First-principles data

Sr2P (Cmce) / r²SCAN+rVV10 / E_exf 44.6 meV/Å^2 / E_exf 254 meV atom⁻¹ / exfoliation energy for a more favorable stacking order 45.0 meV/Å^2 / density of states D(E_F) of the free-standing layer 0.91 per eV per atom / monolayer WF 3.20 eV
MnTiSe4 (#12) / r²SCAN+rVV10 / E_exf 20.9 meV/Å^2 / E_exf 75 meV atom⁻¹ / density of states D(E_F) of the free-standing layer 0.27 per eV per atom / valence–conduction band overlap in the monolayer 0.44 eV / monolayer WF 5.47 eV
Ni2BiS (#51) / r²SCAN+rVV10 / E_exf 29.8 meV/Å^2 / E_exf 79 meV atom⁻¹ / exfoliation energy for a more favorable stacking order 34.9 meV/Å^2 / density of states D(E_F) of the free-standing layer 0.41 per eV per atom / monolayer WF 4.27 eV
ThTe3 (Cmcm) / r²SCAN+rVV10 / E_exf 15.6 meV/Å^2 / E_exf 54 meV atom⁻¹ / exfoliation energy for a more favorable stacking order 18.1 meV/Å^2
AsP2 (#12) / r²SCAN+rVV10 / E_exf 18.8 meV/Å^2 / E_exf 79 meV atom⁻¹ / density of states D(E_F) of the free-standing layer 0.11 per eV per atom / monolayer WF 5.56 eV / single-layer thickness (outermost atoms, center to center) 2.66 Å
ScPSe3S (#2) / r²SCAN+rVV10 / E_exf 15.4 meV/Å^2 / E_exf 55 meV atom⁻¹ / single-layer ionization energy (IE) 6.28 eV / 1L electron affinity 4.64 eV
SnS (#62) / r²SCAN+rVV10 / E_exf 28.7 meV/Å^2 / E_exf 167 meV atom⁻¹ / single-layer ionization energy (IE) 5.29 eV
Mn(SCN)2 (#12) / r²SCAN+rVV10 / E_exf 13.8 meV/Å^2 / E_exf 40 meV atom⁻¹ / single-layer ionization energy (IE) 5.85 eV / 1L electron affinity 3.57 eV
Cr3RhTe8 (#166) / r²SCAN+rVV10 / E_exf 23.5 meV/Å^2 / E_exf 96 meV atom⁻¹ / exfoliation energy for a more favorable stacking order 26.9 meV/Å^2 / density of states D(E_F) of the free-standing layer 0.48 per eV per atom / monolayer WF 5.40 eV
Ca2YRh (Amm2) / r²SCAN+rVV10 / E_exf 61.8 meV/Å^2 / E_exf 233 meV atom⁻¹ / density of states D(E_F) of the free-standing layer 0.43 per eV per atom / work function difference ΔΦ between the two faces of the monolayer 0.08 eV / single-layer thickness (outermost atoms, center to center) 5.27 Å
Ca(SH)Br (#186) / r²SCAN+rVV10 / E_exf 15.1 meV/Å^2 / E_exf 61 meV atom⁻¹ / work function difference ΔΦ between the two faces of the monolayer 1.87 eV / single-layer thickness (outermost atoms, center to center) 4.23 Å
LaOI (#129) / r²SCAN+rVV10 / E_exf 16.2 meV/Å^2 / E_exf 47 meV atom⁻¹ / single-layer ionization energy (IE) 6.89 eV / 1L electron affinity 2.97 eV